According to optB86b-vdW, Sc$_{2}$Si (Pnma) has a formation energy of -0.7 eV/atom.
At the DFT (r2SCAN) level, Zr$_{5}$AgSb$_{3}$ (P6$_{3}$/mcm) shows a formation energy of -0.7 eV/atom.